(001) face of monoclinic HfO2, reconstructed while bare and then modified by replacing O with 2 Br at 0.9 per nm², recoil ejection of Br from the surface, topmost Br, bonded to 1 surface Hf atom, initial velocity along the outward normal, 1.06 nm² supercell, T = 0 K by HSE06 on r2SCAN geometries (remark: not checked against measurements) -> energy required to fully detach neutral Br without re-optimisation of any atomic positions 4.93 eV